DFT results

We ran r²SCAN on tetragonal TiTaPd6 (P4/mmm, No. 123) and found that its average Ti Bader charge is 1.51 e, its average Ta Bader charge is 1.58 e and its average Pd Bader charge is -0.51 e.
When monoclinic FeAs4 (C2/m, No. 12) is calculated with HSE06, the calculated energy gap is 0.68 eV.
When monoclinic Mn15CrO32 (C2/m, No. 12) is calculated with r2SCAN+U, the magnetic moment is 0.98 μB/atom.
When Ba2MnTiO6 (Fm-3m) is calculated with r2SCAN+U, the E above hull is 64 meV atom⁻¹ and the D_calc is 6.38 g cm⁻³.
We ran r²SCAN on orthorhombic Cu2AuSi (Pnma, No. 62) and found that its calculated energy gap is 0.00 eV.
When tetragonal BaPdCuGa2 (P4/nmm, No. 129) is calculated with r²SCAN, the real part of the relative permittivity at 633 nm is -12 and the ε″(633 nm) is 12.
We ran r²SCAN on BaAu4In2Ga (R-3m) and found that its wavelength of the reflectance dip is 650 nm and its reflectance R(λ_dip) is 65 %.
We ran r²SCAN on L12 LaTl3 (Pm-3m, No. 221) and found that its formation energy per atom is -0.43 eV/atom. As measured, it has a formation enthalpy of -43.27 kcal/mol (AuCu3 type, 298 K, DTA).
When monoclinic Cs2Be2AsP (Cm, No. 8) is calculated with r2SCAN+rVV10, the electron effective mass along b is 0.46 m_e, the electron eff. mass (15° off the (100) normal) is 0.81 m_e and the electron effective mass m_e* at 15° from c is 2.8 m_e.
We ran r²SCAN on Au2Zn2Sn (P4/mbm) and found that its principal EFG component V_zz at the Zn site is 2.54 ×10²¹ V/m², its Zn quadrupolar asymmetry parameter η_Q is 0.85, its absolute value of the nuclear quadrupole coupling constant of zinc is 7.50 MHz, its highest pure quadrupole resonance frequency of zinc is 2.03 MHz, its principal EFG component V_zz at the Sn site is -15.2 ×10²¹ V/m² and its Sn quadrupolar asymmetry parameter η_Q is 0.00.
We ran r2SCAN shifted to the HSE06 gap on La3YTi4O14 (R-3m) and found that its direct absorption edge (α = 1 μm⁻¹) is 4.49 eV, its calculated absorption threshold measured from the band-gap energy is 0.02 eV, its direct absorption edge (α = 10 μm⁻¹) is 4.71 eV, its coefficient of direct absorption for 589 nm light is 0.00 per μm and its η_max of an ideal 0.5 μm thick solar cell (direct transitions only) is 0.0 %.
We ran r²SCAN on tetragonal TiMn2B2 (I4/mmm, No. 139) and found that its real part of the relative permittivity at 633 nm is 9.8 and its ε″(633 nm) is 26.